Simulation summary

Formula  Space group  System  Theory  Remark  Heat of formation [eV atom⁻¹]
KLaRu2O6  I-42m  -  LAK  doubtful: it includes the strain energy of another functional's geometry  -2.05
NaAsF4  R-3m  -  r²SCAN  -  -2.32
PtRu2NiSi4  Pm  -  PET-OMat-S (machine-learned potential)  -  -0.60
TiMo2ReS8  P3m1  -  PBE+D3(BJ)  -  -0.93
P2TeO8  Pnnm  Pnnm before geometry optimization  PBE+D3(BJ)  -  -1.55
BVO4  Cmmm  -  PBEsol  -  -1.86
PdAgSn2Al2  P-6m2  -  PBE  -  -0.08
ReNi4  I4/m  -  MACE-MPA-0 (machine-learned potential)  -  -0.03
Pb2FeN2  I4/mmm  -  rev-vdW-DF2  -  0.60
Al4P2AsSb  P-42m  -  LDA  -  -0.44
AuSb2GaTe5  P-3m1  P-3m1 chemical order, 0% hetero-pairs  rVV10  -  -0.10
Sr2BiTaO6  I4/m  -  SevenNet-0 (machine-learned potential)  -  -2.56